We ran HSE06@PBE on the (100) surface of α-cristobalite SiO2 (P43212) (5.1 Å film) and found that its electron affinity is 2.5 eV. Experiment gives SiO2 (phase not stated) an electron affinity of 0.9 eV.
When a (001)-oriented surface of rocksalt CaO (No. 225) (11.9 Å thin film) is calculated with PBEsol, the electron affinity is 1.1 eV. Measurements on CaO (Fm-3m) find an electron affinity of 1 eV.